{"formula": "rhombohedral ordered AlP0.5As0.5", "sg": "R3m", "xc": "PBE", "lattice constant a [Å]": 3.972, "lattice constant c [Å]": 38.93, "density [g/cm³]": 2.995, "mean distance to the nearest neighbour [Å]": 2.414, "shortest distance between two atoms [Å]": 2.385}
{"formula": "rhombohedral Sb2SSeTe", "sg": "R3m", "case": "under -1.5% of biaxial strain in the (0001) plane", "xc": "PBE+D3(BJ)", "lattice constant a [Å]": 3.997, "lattice constant c [Å]": 28.69}
{"formula": "marcasite-type RuP2", "sg": "Pnnm", "case": "neutral P vacancy, 24-atom cell", "xc": "PBE", "theoretical gap between filled and empty levels [eV]": 0.000}
{"formula": "monoclinic yttrium scandium nitride (YScN2)", "sg": "C2/m", "xc": "MACE-MPA-0 (machine-learned potential)", "bulk modulus [GPa]": 183}
{"formula": "tetragonal BiAsF10", "sg": "P4/m", "xc": "PBE+D3(BJ)", "volume [Å³ per atom]": 15}
{"formula": "monoclinic LiGaSeS", "sg": "Cm", "xc": "PET-OMAD-S (machine-learned potential)", "bulk modulus [GPa]": 38}
{"formula": "monoclinic scandium aluminum oxide (ScAl3O6)", "sg": "Cm", "xc": "PBEsol", "remark": "doubtful", "mean electron mass [electron masses]": 1.56}
{"formula": "tetragonal ordered Mg0.5Zn0.5O", "sg": "P4/mmm", "case": "substitutional copper on the zinc site, under -1.5% of biaxial strain in the (001) plane, 1 in 8", "xc": "revPBE", "net spin moment of the cell [μB]": 1, "largest spin moment on one atom [μB]": 0.546}
{"formula": "fluorite-type LuH2", "case": "substitutional nitrogen on the hydrogen site, 1 in 16", "xc": "r²SCAN", "remark": "doubtful", "density of states within about 0.4 eV of the Fermi level [states/eV per atom]": 0.155}
{"formula": "orthorhombic CSi2", "sg": "Imma", "case": "(110) surface plane, 5.1 Å film", "xc": "PBE", "remark": "doubtful: the gap is so narrow that the bands may be crossed or inverted", "theoretical band gap [eV]": 0.1}
{"formula": "C", "case": "substitutional silicon in a sheet, 1 in 32", "xc": "PET-OMat-S+D3(BJ) (machine-learned potential)", "substitution energy [eV]": 4.2}
{"formula": "ordered W0.5Mo0.5TeSe", "case": "two-dimensional (2D) nanosheet", "xc": "PET-MAD-S 1.6 (machine-learned potential)", "energy of formation [eV per atom]": -0.4}
{"formula": "orthorhombic Si2N2O", "sg": "Cmc21", "case": "substitutional arsenic on the oxygen site, 1 in 6", "xc": "MACE-MPA-0 (machine-learned potential)", "substitution energy [eV]": 6.9}
{"formula": "rhombohedral InSbSeTe2", "sg": "R3m", "case": "two-dimensional (2D) nanosheet, 2 layers", "xc": "HSE06", "remark": "doubtful", "ionization potential [eV]": 5.4}
{"formula": "trigonal intermetallic NiAuSn2", "sg": "P-3m1", "xc": "r²SCAN", "density of states within about 0.2 eV of the Fermi level [states/eV per atom]": 0.455, "mean Fermi velocity [10⁵ m/s]": 7.384}
{"formula": "GeSiO4", "sg": "C2221", "case": "(110) surface, 15.0 Å film", "xc": "PBE0@PBE", "theoretical smallest direct gap [eV]": 7.088}
{"formula": "rhombohedral intermetallic AgAl", "sg": "R-3m", "case": "neutral aluminum-site vacancy, 32-atom cell", "xc": "PBE", "density of states within about 0.4 eV of the Fermi level [states/eV per atom]": 0.354}
{"formula": "trigonal tungsten molybdenum chromium nitride (WMo2CrN4)", "sg": "P-3m1", "xc": "PET-OMat-S (machine-learned potential)", "bulk modulus [GPa]": 325}
{"formula": "monoclinic HfGeZrTiO8", "sg": "P2", "xc": "SevenNet-l3i5 (machine-learned potential)", "transverse speed of sound in a polycrystal [km/s]": 2.827, "elastic Debye temperature [K]": 405.7}
{"formula": "trigonal CO2", "sg": "P3221", "case": "(0001) surface plane, 4.6 Å film", "xc": "HSE06@PBE", "ionization potential [eV]": 10.7}
{"formula": "monoclinic hafnium tin selenide (HfSn2Se6)", "sg": "C2/m", "case": "two-dimensional (2D) nanosheet, 2 layers", "xc": "PBE+D3(BJ)", "remark": "doubtful: the gap is so narrow that the bands may be inverted", "hole mass (harmonic mean over directions) [m_e]": 0.268}
{"formula": "Sb2Se2Te", "sg": "R3m", "case": "Cl substituting for Te, under +2% of biaxial strain in the (0001) plane, 1 in 7", "xc": "MACE-MPA-0+D3(BJ) (machine-learned potential)", "substitution energy [eV]": -0.8}
{"formula": "trigonal intermetallic Pt2Al3", "sg": "P-3m1", "case": "(10-10) surface plane, 7.3 Å film", "xc": "PBE", "remark": "doubtful: the k-mesh, or the interpolation on it, may be too coarse", "density of states within about 0.2 eV of the Fermi level [states/eV per atom]": 0.275}
{"formula": "orthorhombic Nb6SiC2N3", "sg": "Amm2", "xc": "r²SCAN", "density of states within about 0.4 eV of the Fermi level [states/eV per atom]": 0.485}
{"formula": "rhombohedral ordered Cd0.8Zn0.2Te", "sg": "R3m", "case": "(11-20) surface plane, 9.1 Å film", "xc": "r²SCAN", "ionization potential [eV]": 5.6}
{"formula": "Co", "case": "slab cut parallel to the (0001) plane, about 10 Å thick, with Cu for the outermost Co", "xc": "PBE", "net moment [μB per atom]": 1.0}
{"formula": "tetragonal ordered Ba0.5Sr0.5Te", "sg": "P4/mmm", "xc": "r²SCAN0", "remark": "doubtful: it includes the strain energy of another functional's geometry", "energy of mixing from BaTe and SrTe in the Fm-3m structure [meV/atom]": 25.32}
{"formula": "monoclinic ordered MoS1.75Te0.25", "sg": "Pm", "case": "substitutional iron on the molybdenum site (site 1 of 4), 25% Fe", "xc": "PBE+D3(BJ)", "remark": "doubtful: the moment doesn't fit the electron count, so bands are partly filled on this k-mesh", "theoretical gap between filled and empty levels [eV]": 0.000}
{"formula": "orthorhombic ordered HgSe0.25Te0.25S0.5", "sg": "Pmm2", "xc": "LDA", "energy of mixing from Hg4SeTe3 and Hg4SeS3 in the Pmm2 structure [meV/atom]": 15.12}
{"formula": "trigonal ordered Ga0.5Al0.5N", "sg": "P3m1", "case": "neutral aluminum-site vacancy, 36-atom cell", "xc": "PW91", "net spin moment of the cell [μB]": 3, "largest spin moment on one atom [μB]": 0.241}
{"formula": "InGaAl2O6", "sg": "R3", "case": "Pb substituting for Al (site 2 of 2), 1 in 8", "xc": "PBE+D3(BJ)", "net spin moment of the cell [μB]": 0.926, "largest spin moment on one atom [μB]": 0.409}
{"formula": "monoclinic Hf2N2O", "sg": "C2/m", "case": "(100) surface plane, 17.8 Å film", "xc": "PBEsol", "surface energy [J/m²]": 1.7}